First-principles data

With HSE06 ΔSCF on r2SCAN+rVV10 geometries, we obtain for a Ga atom (in C4H10GaO3; bonded to 2 C, and to O of the surface) of the adsorbed product of the step O-GaEt2* + O3 → O-GaEt(CH2CH2-OOOH)* (earlier: GaEt3 binds at O-H and loses Et as C2H6) on α-cristobalite SiO$_2$(101) surface with 4.9 single silanol groups per nm² (adsorbate coverage of 0.61 per nm²) (remark: not checked against measurements; the product may have lower forms) a gallium 2p3/2 core-level binding-energy shift relative to gas-phase TEG Ga bonded to 3 C of 0.19 eV.